Al3N2P (P3m1, No. 156), neutral aluminum vacancy defect (site 6 of 6), 36-site supercell by LDA -> DOS within ~0.4 eV of EF 0.092 states/eV per atom
ordered Cd0.8Hg0.2Te0.4Se0.6 (Cm, No. 8) by Stillinger-Weber (force field) -> polycrystalline shear wave velocity 1.932 km/s, ΘD (elastic) 206.2 K
NbMoAl10 (R-3), neutral Mo-on-Nb antisite, 48-atom cell, from the pure elements by GGA-PBE -> formation energy E_f 0.1 eV
AlBAs2 (R3m), (11-20) surface, 5.6 Å film by HSE (remark: doubtful: the step to a band edge, which was taken from another method's bands, may not hold here) -> work function φ 5.3 eV
ordered Na0.5K0.5Cl (R-3m, No. 166) by HSE06@PBE -> theoretical band gap Eg 6.2 eV
CoPtNi(100) surface (P4/nmm, No. 129), film thickness 6.6 Å by EAM (force field) -> surface energy σ 2.6 J m⁻²
ZnGePAs (R3m, No. 160), neutral zinc vacancy defect, 28-site supercell by GGA-PBEsol -> average outward relaxation of the first-neighbor shell around the defect -0.234 Å, maximum displacement of a host atom from its unrelaxed position 0.247 Å
ordered Ga0.5Al0.5P(11-20) surface (R3m, No. 160), film thickness 7.7 Å by r2SCAN+D3(BJ) -> ionization energy 5.9 eV